First-principles data

Mg on Hf's site next to interstitial Cu in monoclinic HfO2 [P21/c] (charge 0, spin 1/2, about C1 symmetry, nucleus: Hf with 7 O at 2.00 to 2.28 Å, 3.77 Å from the atom with the most spin) was studied in r²SCAN on HSE06 geometries, where its Voronoi spin population of the atom equals 0.003 electrons.